Simulation summary

Crystal & System & Method & Shortest V-Te distance [Å] \\
\hline
one V atom on a free-standing 1H-MoTe$_2$ sheet with an O impurity on one Te site of the upper surface & at its deepest site & r2SCAN+rVV10 & 2.64 \\